First-principles data

| Crystal | Case | Method | Remark | Greatest recoil energy of any of the slab's Si atoms [eV] | Greatest recoil energy of any of the slab's O atoms [eV] | Greatest recoil energy of any of the slab's H atoms [eV] | Greatest recoil energy of any of the slab's F atoms [eV] |
|---|---|---|---|---|---|---|---|
| α-quartz SiO2(0001) with 9.7 geminal silanols per nm² and an OH-for-F exchange density of 6.3 nm⁻² | one impact of a neutral 25 eV Ar atom, incident along the normal, aimed at a point 0.1 Å from the highest Si atom, on a line that passes 1.10 Å from F 0.1 Å above the top and 1.50 Å from O 0.4 Å below the top, slab at 0 K | r2SCAN molecular dynamics | the total energy wasn't well conserved; one trajectory, not a mean | 2.33 | 4.19 | 0.63 | 8.00 |